Computed values

MoAlB4 (P6/mmm), -0.8% strain applied along the [1-100] axis / PET-OMat-S (machine-learned potential) / E_strain: 0.912 meV per atom / axial stress under uniaxial loading (tensile positive): -4.396 GPa
NaAg3Sr2S4 (Cm) / r2SCAN meta-GGA / mean bond length at the Ag site for 4-fold coordination: 2.680 angstrom